| Formula | Symmetry | Functional | Result | experiment |
|---|---|---|---|---|
| Y3InO6 | R-3 | Boltzmann equation in r²SCAN | wave-like tunneling fraction of the lattice thermal conductivity at 300 K from the Boltzmann transport equation with r2SCAN 4.37 %; κL,max/κL,min at 300 K (r2SCAN, BTE) 1.07; minimum over directions of the lattice thermal conductivity κl at 300 K from r2SCAN Boltzmann transport 11.78 W/m·K; average phonon broadening relative to mode frequency at 300 K from the BTE with the r2SCAN functional 1.46 %; BTE-calculated mean phonon thermal conductivity κph at 300 K using the r²SCAN functional 12.30 W/m·K; direction-averaged κL (r2SCAN, 300 K, 20 nm grains) 3.73 W/m·K | - |
| Cu₂In₂SeS₃ | C2 | Boltzmann equation in r²SCAN | wave-like tunneling fraction of the lattice thermal conductivity at 300 K from the Boltzmann transport equation with r2SCAN 1.56 %; maximum-to-minimum directional phonon thermal conductivity ratio at 300 K from the r²SCAN functional 1.2; lowest directional κL at 300 K (r2SCAN) 6.27 W/m·K; mean phonon Γ/ω (r2SCAN, 300 K) 2.8 %; BTE-calculated mean phonon thermal conductivity κph at 300 K using the r²SCAN functional 6.85 W/m·K | - |
| La3FeO6 | Cmc21 | Boltzmann equation in r²SCAN | wave-like tunneling fraction of the lattice thermal conductivity at 300 K from the Boltzmann transport equation with r2SCAN 11.88 %; mean phonon Γ/ω (r2SCAN, 300 K) 2.6 % | - |
| Ti₈O₁₃ | R-3 | Boltzmann equation in r²SCAN | wave-like tunneling fraction of the lattice thermal conductivity at 300 K from the Boltzmann transport equation with r2SCAN 26.81 %; κL,max/κL,min at 300 K (r2SCAN, BTE) 1.13; minimum over directions of the lattice thermal conductivity κl at 300 K from r2SCAN Boltzmann transport 2.48 W/m·K; mean phonon Γ/ω (r2SCAN, 300 K) 4.5 %; Tr(κL)/3 (r2SCAN, T = 300 K) 2.59 W/m·K | - |
| beta-AuSe | C2/m | Boltzmann equation in r²SCAN+rVV10 | wave-like tunneling fraction of the lattice thermal conductivity at 300 K from the Boltzmann transport equation with r2SCAN 0.00 %; r2SCAN+vdW average phonon linewidth-to-frequency ratio at 300 K 0.7 % | - |
| Bi2MgTiO6 | R3 | Boltzmann equation in r²SCAN | wave-like tunneling fraction of the lattice thermal conductivity at 300 K from the Boltzmann transport equation with r2SCAN 24.39 %; κL,max/κL,min at 300 K (r2SCAN, BTE) 1.04; lowest directional κL at 300 K (r2SCAN) 2.40 W/m·K; average phonon broadening relative to mode frequency at 300 K from the BTE with the r2SCAN functional 5.49 %; BTE-calculated mean phonon thermal conductivity κph at 300 K using the r²SCAN functional 2.47 W/m·K | - |
| La₆UO₁₂ | R-3 | Boltzmann equation in r²SCAN | wave-like tunneling fraction of the lattice thermal conductivity at 300 K from the Boltzmann transport equation with r2SCAN 9.31 %; κL,max/κL,min at 300 K (r2SCAN, BTE) 1.21; minimum over directions of the lattice thermal conductivity κl at 300 K from r2SCAN Boltzmann transport 4.13 W/m·K; average phonon broadening relative to mode frequency at 300 K from the BTE with the r2SCAN functional 2.36 %; BTE-calculated mean phonon thermal conductivity κph at 300 K using the r²SCAN functional 4.42 W/m·K | - |
| Mg₂CdTeSe₂ | Cmc2₁ | Boltzmann equation in r²SCAN+rVV10 | wave-like tunneling fraction of the lattice thermal conductivity at 300 K from the Boltzmann transport equation with r2SCAN 2.10 %; κL,max/κL,min at 300 K (r2SCAN, BTE) 1.29; minimum over directions of the lattice thermal conductivity κl at 300 K from r2SCAN Boltzmann transport 3.89 W/m·K; average phonon broadening relative to mode frequency at 300 K from the BTE with the r2SCAN functional 1.21 %; BTE-calculated mean phonon thermal conductivity κph at 300 K using the r²SCAN functional 4.40 W/m·K | - |
| Y₃GaO₆ | Cmc2₁ | Boltzmann equation in r²SCAN | wave-like tunneling fraction of the lattice thermal conductivity at 300 K from the Boltzmann transport equation with r2SCAN 7.71 %; κL,max/κL,min at 300 K (r2SCAN, BTE) 1.66; minimum over directions of the lattice thermal conductivity κl at 300 K from r2SCAN Boltzmann transport 4.38 W/m·K; average phonon broadening relative to mode frequency at 300 K from the BTE with the r2SCAN functional 1.80 %; BTE-calculated mean phonon thermal conductivity κph at 300 K using the r²SCAN functional 5.75 W/m·K | - |
| CdZn₃Se₄ | P-43m | Boltzmann equation in r²SCAN | wave-like tunneling fraction of the lattice thermal conductivity at 300 K from the Boltzmann transport equation with r2SCAN 1.85 %; κL,max/κL,min at 300 K (r2SCAN, BTE) 1.00; minimum over directions of the lattice thermal conductivity κl at 300 K from r2SCAN Boltzmann transport 8.30 W/m·K; average phonon broadening relative to mode frequency at 300 K from the BTE with the r2SCAN functional 1.32 %; Tr(κL)/3 (r2SCAN, T = 300 K) 8.3 W/m·K | - |
| Y₂Mn₂O₇ | Fd-3m | Boltzmann equation in r²SCAN | wave-like tunneling fraction of the lattice thermal conductivity at 300 K from the Boltzmann transport equation with r2SCAN 11.86 %; average phonon broadening relative to mode frequency at 300 K from the BTE with the r2SCAN functional 2.63 % | - |
| NdHfSbO₆ | P312 | Boltzmann equation in r²SCAN | wave-like tunneling fraction of the lattice thermal conductivity at 300 K from the Boltzmann transport equation with r2SCAN 3.00 %; maximum-to-minimum directional phonon thermal conductivity ratio at 300 K from the r²SCAN functional 1.39; lowest directional κL at 300 K (r2SCAN) 5.54 W/m·K; mean phonon Γ/ω (r2SCAN, 300 K) 1.3 %; BTE-calculated mean phonon thermal conductivity κph at 300 K using the r²SCAN functional 6.97 W/m·K | - |
| Al₂SiTe | I-42d | Boltzmann equation in r²SCAN | wave-like tunneling fraction of the lattice thermal conductivity at 300 K from the Boltzmann transport equation with r2SCAN 1.00 %; κL,max/κL,min at 300 K (r2SCAN, BTE) 1.10; minimum over directions of the lattice thermal conductivity κl at 300 K from r2SCAN Boltzmann transport 14.77 W/m·K; average phonon broadening relative to mode frequency at 300 K from the BTE with the r2SCAN functional 0.70 %; Tr(κL)/3 (r2SCAN, T = 300 K) 15.8 W/m·K | - |
| CdBeTe₂ | I-42d | Boltzmann equation in r²SCAN | wave-like tunneling fraction of the lattice thermal conductivity at 300 K from the Boltzmann transport equation with r2SCAN 1.50 %; κL,max/κL,min at 300 K (r2SCAN, BTE) 1.15; minimum over directions of the lattice thermal conductivity κl at 300 K from r2SCAN Boltzmann transport 5.84 W/m·K; average phonon broadening relative to mode frequency at 300 K from the BTE with the r2SCAN functional 0.84 %; BTE-calculated mean phonon thermal conductivity κph at 300 K using the r²SCAN functional 6.44 W/m·K | - |
| Sr₆MgZr(BO₃)₆ | R-3 | Boltzmann equation in r²SCAN | wave-like tunneling fraction of the lattice thermal conductivity at 300 K from the Boltzmann transport equation with r2SCAN 27.50 %; κL,max/κL,min at 300 K (r2SCAN, BTE) 1.31; minimum over directions of the lattice thermal conductivity κl at 300 K from r2SCAN Boltzmann transport 1.55 W/m·K; average phonon broadening relative to mode frequency at 300 K from the BTE with the r2SCAN functional 3.27 %; Tr(κL)/3 (r2SCAN, T = 300 K) 1.71 W/m·K | - |
| dolomite (CaMg(CO₃)₂) | - | Boltzmann equation in r²SCAN | wave-like tunneling fraction of the lattice thermal conductivity at 300 K from the Boltzmann transport equation with r2SCAN 5.02 %; κL,max/κL,min at 300 K (r2SCAN, BTE) 1.23; lowest directional κL at 300 K (r2SCAN) 6.23 W/m·K; average phonon broadening relative to mode frequency at 300 K from the BTE with the r2SCAN functional 1.79 %; BTE-calculated mean phonon thermal conductivity κph at 300 K using the r²SCAN functional 7.18 W/m·K | thermal conductivity 5.5 W/(m K) (dolomite) |